DFT results

When cubic ordered Cd$_{0.25}$Zn$_{0.75}$S (space group P$\bar{4}$3m) is calculated with derived from AMSET without the carriers' screening of phonons (r²SCAN's bands fitted to HSE06's, with spin-orbit coupling), and from the phonons' Boltzmann equation (r²SCAN+rVV10), the peak p-type ZT at 900 K with the lattice thermal conductivity scaled from 300 K is 0.42.
When BaSrAuSi3 (space group Fmmm) is calculated with r2SCAN, the calculated VBM–CBM gap is 0.00 eV.